amorphous InGaZnO4 of low density (4.75 g/cm³), Ga atom (neighbours O at 1.83, 1.88 and 1.93 Å; H at 1.53 Å; nearest metal In at 2.99 Å; 1.53 Å from the defect) at an O vacancy holding two H (charge 0; as two H on metals; the missing O was bonded to 1 In, 1 Ga and 1 Zn; nearest metals Ga at 2.0 Å, Zn at 2.2 Å, In at 2.2 Å, Ga at 3.0 Å and Zn at 3.7 Å) by r2SCAN ΔSCF (remark: not checked against measurements; a learned potential made the glass) -> core-level Ga 2p binding-energy shift (relative to its element's mean in the defect-free film) -0.13 eV
amorphous Ga2O3, Ga atom (neighbours O at 1.86, 1.88, 2.04 and 2.16 Å; H at 1.64 Å; nearest metal Ga at 3.08 Å; 1.64 Å from the defect) at an O vacancy holding two H (charge +2; as one H on metal and a hydroxyl; the missing O was bonded to 3 Ga; nearest metals Ga at 1.8 Å, Ga at 1.8 Å, Ga at 2.6 Å, Ga at 3.1 Å and Ga at 3.5 Å) by r2SCAN ΔSCF (remark: not checked against measurements; a learned potential made the glass; without the cell's charged background, about 0.2 eV higher per unit of positive charge) -> core-level Ga 2p binding-energy shift (relative to its element's mean in the defect-free film) 0.61 eV
amorphous oxide of Ga and Zn in the atomic ratio 2:1, Ga atom (with a share of the trapped electrons; neighbours O at 1.94, 1.94 and 2.23 Å; H at 1.76 Å; nearest metal Ga at 2.50 Å; 1.74 Å from the defect) at an O vacancy holding one H (charge -1; as H on metal; the missing O was bonded to 2 Ga and 2 Zn; nearest metals Ga at 1.1 Å, Ga at 1.7 Å, Zn at 2.5 Å, Ga at 3.2 Å and Zn at 3.4 Å) by LAK ΔSCF on r2SCAN geometries (remark: not checked against measurements; a learned potential made the glass; metals trap two of the electrons, and in HSE06 such forms are almost never as stable as charge +1; includes a lasting rearrangement of the glass; without the cell's charged background, about 0.2 eV higher per unit of positive charge) -> core-level Ga 2p binding-energy shift (relative to its element's mean in the defect-free film) -0.43 eV
amorphous oxide with a metal composition of In:Ga:Zn = 1:3:2, Ga atom (neighbours O at 1.84, 1.88, 1.94, 1.99 and 2.08 Å; nearest metal Ga at 2.84 Å), defect-free, quenched sample 3 by LAK ΔSCF on r2SCAN geometries (remark: not checked against measurements; a learned potential made the glass) -> core-level Ga 2p binding-energy shift (relative to its element's mean in the defect-free film) 0.16 eV
amorphous oxide with a metal composition of In:Ga:Zn = 2:1:1, Ga atom (neighbours O at 1.83, 1.87, 1.88 and 1.92 Å; nearest metal Ga at 2.73 Å; 2.25 Å from the defect) at an O vacancy (charge +2; the missing O was bonded to 2 Ga and 1 Zn; nearest metals Zn at 2.0 Å, Ga at 2.2 Å, Ga at 2.3 Å, Ga at 2.5 Å and Ga at 3.3 Å) by r2SCAN ΔSCF (remark: not checked against measurements; a learned potential made the glass; without the cell's charged background, about 0.2 eV higher per unit of positive charge) -> core-level Ga 2p binding-energy shift (relative to its element's mean in the defect-free film) 0.94 eV
GaAs, As vacancy (V_As), charge +1, atom: Ga with 3 As at 2.40 Å, 2.9 Å from the defect by r2SCAN ΔSCF (remark: such values missed their lab check, which had only other elements; one k-point can split like atoms by about 0.3 eV) -> core-level Ga 2p binding-energy shift (relative to the perfect crystal) 0.70 eV, initial-state part of the Ga 2p shift (relative to the perfect crystal) 0.79 eV, final-state (screening) part of the Ga 2p shift (relative to the perfect crystal) -0.09 eV
amorphous oxide with a metal composition of In:Ga:Zn = 1:2:1, Ga atom (with a share of the trapped electrons; neighbours O at 1.86, 1.90 and 1.91 Å; nearest metal In at 2.60 Å; 3.02 Å from the defect) at an O vacancy holding one H (charge -1; as H on metal; the missing O was bonded to 1 In, 1 Ga and 1 Zn; nearest metals Ga at 1.7 Å, In at 2.1 Å, Zn at 2.5 Å, Ga at 2.9 Å and Ga at 3.1 Å) by LAK ΔSCF on r2SCAN geometries (remark: not checked against measurements; a learned potential made the glass; it may ionize in a larger cell; metals trap two of the electrons, and in HSE06 such forms are almost never as stable as charge +1; without the cell's charged background, about 0.2 eV higher per unit of positive charge) -> core-level Ga 2p binding-energy shift (relative to its element's mean in the defect-free film) -1.17 eV
zinc-blende SiGe (F-43m), Ga on Si's site next to Sb on Si's site, an ordered alloy, charge 0, atom: Ga with 4 Ge at 2.41 to 2.42 Å, part of the defect by r2SCAN ΔSCF (remark: such values missed their lab check, which had only other elements; one k-point can split like atoms by about 0.3 eV) -> core-level Ga 2p binding-energy shift (relative to Ga on Si's site at charge -1) 0.30 eV, initial-state part of the Ga 2p shift (relative to Ga on Si's site at charge -1) 0.30 eV, final-state (screening) part of the Ga 2p shift (relative to Ga on Si's site at charge -1) 0.00 eV
amorphous In-Ga-Zn oxide (In:Ga:Zn = 1:4:1), metal atom (of those within 4 Å) whose 1s level changes most at interstitial H (charge +1) by HSE06 ΔSCF on r2SCAN geometries (remark: not checked against measurements; a learned potential made the glass; without the cell's charged background, about 0.2 eV higher per unit of positive charge; some sites include a lasting rearrangement of the glass) -> core-level Ga 2p binding-energy shift (relative to its element's mean in the defect-free film, mean over 7 sites where that is Ga) 0.23 eV, core-level Ga 2p binding-energy shift (relative to its element's mean in the defect-free film, lowest of 7 sites where that is Ga) -0.07 eV, core-level Ga 2p binding-energy shift (relative to its element's mean in the defect-free film, highest of 7 sites where that is Ga) 0.48 eV